DFT results

Crystal & Space group & System & Method & Result \\
\hline
cubic Ca2AuP & Fm-3m & - & LDA (VWN)+SOC & computed electronic band gap 0.16 eV \\
tetragonal TiCoAl & I4mm & -1% uniaxial deformation along [001] & r²SCAN & unit-cell edge length a 2.831 angstrom; c-axis lattice parameter 10.01 angstrom; D_calc 5.539 g cm⁻³; mean distance to the closest neighbouring atom 2.489 angstrom; minimum first-shell distance around Ti 2.528 angstrom; longest Ti bond length in the first coordination shell 2.991 angstrom \\